When monoclinic Li5 Nb1 O5 [C2/c] is calculated with DFT-r2SCAN, the electron polaron mass is 2.1 m_e.
We ran r2SCAN with HSE06 band edges on a Mn$_{\mathrm{Cu}}$ center in tetragonal Cu1 Ga1 Hg2 S4 [I$\bar{4}$] (in the growth that favours it most) (remark: further charges may be stable) and found that its formation energy with Fermi level at valence band top (charge +1) is -0.67 eV.